Simulation summary

MoO2Cl2 adsorbed on Mo(321) precovered with 7.2 CO per nm², 1.11 nm² cell
functional: optB88-vdW//rev-vdW-DF2
remark: the same calculation in rev-vdW-DF2 missed its lab check on clean surfaces; the layer rearranges into a higher form than its reference, and a lower one may exist; it may split as it lands; an adsorbed state may be short-lived
weakening of adsorption relative to the clean surface (positive if weaker): 1.55 eV

atomic I adsorbed on Ru(0001) precovered with 1.3 PhEt per nm², 1.59 nm² cell, PhEt: ethylbenzene
functional: r2SCAN+rVV10//rev-vdW-DF2
remark: the same calculation in rev-vdW-DF2 missed its lab check on clean surfaces; the clean surface's cell may differ in width
weakening of adsorption relative to the clean surface (positive if weaker): 0.16 eV